DFT results

1. amorphous In-Ga-O with In:Ga = 2:1, O atom (bonded to 2 In and 1 Ga at 1.90 to 2.18 Å), defect-free, quenched sample 3: LAK on r²SCAN geometries (remark: such values missed their lab check; a learned potential made the glass) nuclear quadrupole coupling constant C_Q of ¹⁷O 3.35 MHz
2. amorphous In-Ga oxide (In:Ga = 1:1), Ga atom (bonded to 4 O; 2.47 Å from the defect) at interstitial H (charge -1; as a hydroxyl; nearest metals Ga at 2.5 Å, In at 2.5 Å, In at 2.7 Å, In at 2.7 Å and In at 2.8 Å): r²SCAN (remark: such values missed their lab check; a learned potential made the glass; it may ionize in a larger cell; metals trap two of the electrons, and in HSE06 such forms are almost never as stable as charge +1; includes a lasting rearrangement of the glass) quadrupole interaction constant C_Q of the ⁷¹Ga nucleus -15.5 MHz, quadrupolar asymmetry parameter η_Q 0.40
3. CH4 adsorbate on Al/Cu-terminated η2-CuAl(001) slab (axes b < c < a): RPBE//rev-vdW-DF2 (remark: the same calculation in rev-vdW-DF2 missed its lab check) adsorption energy (negative values indicate binding) 0.05 eV
4. SiH3CH3 adsorbate on Co/Si-terminated CoSi(100) with a preadsorbed Me-amd density of 3.2 nm⁻², 1.56 nm² cell, Me-amd: N,N'-dimethylacetamidinate: rev-vdW-DF2 (remark: this method missed its lab check on clean surfaces; it may split as it lands; the layer has a lower arrangement that the search missed) adsorption energy (negative values indicate binding) -0.55 eV
5. Ge, substitutional C paired with substitutional P, net spin 0 μB at charge +1 and 1 μB at charge 0: HISS + one-dimensional multiphonon theory with HSE06 coupling (remark: a lower electronic state was found; the pair isn't bound at some charges; one vibration describes it poorly; other routes probably dominate; such values missed their lab check badly, and real capture can be far faster) hole capture cross section by direct multiphonon emission at 300 K for the defect in charge state 0 2.4e-20 cm²
6. Mn replacing Si at a (011) twin boundary in NiSi (MnP-type), 3.01 solute atoms per nm²: LDA (remark: the solute's site lies off the boundary plane; the solute changed the boundary's structure) magnetic moment at the Mn solute site 3.50 μB
7. rearranged a-Si3N4 + F + NH system, one impact of a neutral 50 eV Ar atom, incident at 30° from the normal, on a line that passes 1.59 Å from H 1.0 Å below the top and 1.66 Å from N 1.8 Å below the top, slab at 0 K: PBEsol molecular dynamics (remark: not checked against measurements; one trajectory, not a mean; a learned potential made the glass) max. Ar depth relative to the highest host atom (positive below, negative above) 3.64 angstrom, peak recoil energy among slab atoms 13.62 eV
8. the reaction HfCp2NCl* → HfCp2Cl* + N* on Hf/N-terminated HfN(100): rev-vdW-DF2 (remark: this method missed its lab check; only an estimate, as no saddle converged) forward barrier E_a,fwd, referenced to the adsorbed reactant 2.49 eV